Calculated properties

r²SCAN run on SmRhH₆ (space group R3̄m) finished: average QTAIM charge of Sm = 2.04 e, average QTAIM charge of Rh = 0.02 e, average QTAIM charge of H = -0.34 e
r²SCAN run on BaBi₂Mo₄O₁₆ (space group C2/c) finished: energy spacing of the two uppermost valence bands = 0.00 eV
r²SCAN run on ZrCo4Zn8 (space group I4/mmm) finished: 4d-projected electron count per Zr site in the occupied bands = 3.6, Zr 4d-band center vs. EF (occupied states) = -2.17 eV, 3d-projected electron count per Co site in the occupied bands = 8.0, Co 3d-band center vs. EF (occupied states) = -2.30 eV, 3d-projected electron count per Zn site in the occupied bands = 10, Zn 3d-band center vs. EF (occupied states) = -7.49 eV
r²SCAN run on Sr₄Nb₂O₉ (space group Immm) finished: energy spacing of the two uppermost valence bands = 0.09 eV
r2SCAN+U run on RbPuGe₂Cl₈ (space group P1̄) finished: magnitude of the Ge quadrupole coupling constant = 61.1 MHz, highest-frequency Ge NQR line = 9.96 MHz
r2SCAN+U run on Ca₂FeTaO₆ (space group P2₁/c) finished: C46 = 2.7 GPa
r²SCAN run on Ni₂₀Sn₃B₆ (space group Fm3̄m) finished: real part of the dielectric constant at a wavelength of 633 nm = -3.1, imaginary part of the dielectric function at 633 nm = 16
r2SCAN+rVV10 run on C₁₃H₉NO₆ (space group P1̄) finished: hole effective mass mh* at 16° to the [11̄1] axis = 4.9 m_e, hole effective mass mh* at 17° to the [11̄1̄] axis = 10 m_e, hole effective mass mh* at 21° to the [110] axis = 39 m_e
r²SCAN run on Cs₃(HSeO₄)(SeO₄) (space group P2₁/m) finished: nearest-neighbour bond length d(H–O) = 1.04 Å, nearest-neighbour bond length d(Se–O) = 1.62 Å, nearest-neighbour bond length d(Cs–O) = 3.06 Å
r²SCAN run on Ba2AgZn4In3 (space group P-4m2) finished: R(450 nm) = 53 %, R(550 nm) = 61 %, R(633 nm) = 63 %, R(650 nm) = 64 %
r²SCAN run on Na₃U₃TaN₈ (space group R3̄m) finished: E_hull = 96 meV per atom, E_coh per atom = 5.59 eV/atom, crystal density = 7.90 g/cm³, formation enthalpy with spin-orbit coupling = -1.230 eV/atom
r²SCAN run on Ru₂MnSn (space group P4/mmm) finished: volume per atom = 15.0 A^3/atom